Q: What does PBEsol give for Zr₆RuSn₂ (P-62m)?
A: The mean linear thermal expansion at 300 K in the full quasi-harmonic approximation by PBEsol is 9.3 10⁻⁶/K and the share of the other modes' expansion at 300 K that stiffening modes cancel, by PBEsol is 0.0 %.

Q: What does r2SCAN give for Co₈Ni₃Cu₃ (R-3m) (remark: the magnetic order is undecided)?
A: The net magnetic moment is 1.19 μB/atom.

Task: estimate the r2SCAN result for Cs₂InBi (I-4) (non-spin-polarized).
Answer: computed band gap 0.21 eV

Q: What does r2SCAN give for CsTcH₈ (P2₁)?
A: The volume is 14.0 Å³/atom.

Q: What does PBE give for Mg₃Ag₄Sn₅ (P-43m)?
A: The shear modulus is 19 GPa and the Young's modulus is 51 GPa.

Q: What does PBE give for Zr₂Fe₃Si (P6₃/mmc)?
A: The net magnetic moment is 0.66 μB/atom.

Task: estimate the HSE06 result for IrSBr5 (P-1).
Answer: computed least direct gap 2.65 eV

Q: What does PBE give for InNbF₆ (Fm-3m)?
A: The net magnetic moment is 0.00 μB/atom.